DFT results

r²SCAN gives In5Ga2Sb3As4 in R3m (uniaxial strain ε = -1.2% along [0001]) a mean transverse strain ε_trans of 0.281 %.